Computed values

DFT-r2SCAN run on zinc diarsenide (ZnAs2) in Pna21, (100) surface finished: surface energy = 0.44 J/m2
DFT-r2SCAN run on Nb2TcSe in P4/nmm finished: density = 8.31 g/cm³, cohesive energy = 5.88 eV/atom, states at Fermi level = 0.78 per eV per atom
r²SCAN+rVV10 run on Mg2SeS in P-4m2 finished: magnetic moment = 0.00 μB/atom
DFT-r2SCAN run on B2CN in Pmma finished: shear modulus = 333 GPa, Young's modulus = 754 GPa
DFT-r2SCAN run on CrZrV2O6 in R3 finished: formation energy = -2.82 eV/atom
HSEsol run on MgCd5Si6P12 in P1 finished: formation energy = -0.30 eV/atom
r²SCAN+rVV10 run on wurtzite AlP in P63mc finished: volume = 20.5 Å³/atom
r²SCAN+rVV10 run on neodymium oxybromide (NdOBr) in P4/nmm finished: largest acousto-optic figure of merit for longitudinal sound = 72.10 10⁻¹⁵ s³/kg, largest Brillouin figure n⁷p²/ρv = 270 10⁻⁹ m² s/kg, change of the mean refractive index with pressure = 27.42 10⁻³ per GPa, largest stress-optic coefficient = 23.88 per TPa
DFT-r2SCAN run on Sc5HfTi2N8 in P2/m finished: shear modulus = 184 GPa, Young's modulus = 439 GPa
Boltzmann equation in r²SCAN run on ZnGa4ON4 in P3m1 finished: share of the lattice thermal conductivity that is tunnelling between modes at 300 K by the Boltzmann equation in r2SCAN = 0.39 %, ratio of the best direction's lattice thermal conductivity to the worst's at 300 K by the Boltzmann equation in r2SCAN = 1.78, lattice thermal conductivity in its worst direction at 300 K by the Boltzmann equation in r2SCAN = 47.01 W/(m K), mean width of the phonons, as a share of their frequency, at 300 K by the Boltzmann equation in r2SCAN = 0.48 %, mean lattice thermal conductivity at 300 K by the Boltzmann equation in r2SCAN = 71.49 W/(m K), mean lattice thermal conductivity in r2SCAN at 300 K in grains of 20 nm = 11.7 W/(m K)
r²SCAN, from the Fermi surface run on LiNi2O4 in Fd-3m finished: mean plasma frequency = 1.97 eV
DFT-r2SCAN run on Lu3As2Se in Immm finished: formation energy = -1.79 eV/atom
r²SCAN, from the optical spectrum run on Ba4PbBi2SnO12 in R-3 finished: plasma energy of the free electrons = 2.83 eV
r²SCANh run on ThWO5 in P-1 (remark: without LO-TO splitting) finished: highest zone-center phonon = 917 cm-1
DFT-r2SCAN run on Re3CN in R3m finished: shear modulus = 242 GPa, Young's modulus = 607 GPa
at 0 K, the Pockels tensor run on P4O6Se in P21/c finished: largest clamped Pockels coefficient r = 0.00 pm/V, clamped n³r over the permittivity along the field in the best direction = 0.00 pm/V, largest clamped n³r = 0.00 pm/V